Computed values

Ti₅Ga₂Al [I4/mmm] | r2SCAN | Ti 3d electron count per atom (filled states): 2.9 | DOS-weighted average of E − EF over occupied Ti 3d states: -1.28 eV | Ga 4s electron count per atom (filled states): 1.1 | DOS-weighted average of E − EF over occupied Ga 4s states: -6.89 eV | Ga 4p electron count per atom (filled states): 2.4 | DOS-weighted average of E − EF over occupied Ga 4p states: -3.19 eV
LiBaB₉O₁₅ [R3c] | r2SCAN | Ba 5p electron count per atom (filled states): 6.0 | DOS-weighted average of E − E_VBM over occupied Ba 5p states: -9.92 eV | B 2p electron count per atom (filled states): 1.1 | DOS-weighted average of E − E_VBM over occupied B 2p states: -4.79 eV | O 2p electron count per atom (filled states): 4.9 | DOS-weighted average of E − E_VBM over occupied O 2p states: -2.92 eV